[r2SCAN] MoInO (space group P-3): formation energy = -0.95 eV/atom
[RPBE] AlCo9 (space group P4/m), compare: mixture: volume in RPBE = 11.56 Å³ per atom, formation energy in RPBE = -0.028 eV per atom, largest moment on an atom in RPBE = 1.88 μB
[r2SCAN+rVV10] AgI (space group Fm-3m): net magnetic moment = 0.00 μB/atom
[r2SCAN+rVV10] Cr2Mg2S5 (space group C2/m): largest atomic moment = 2.78 μB, magnetisation = 0.00 T, lead of parallel spins over the best other order = -6.3 meV per magnetic atom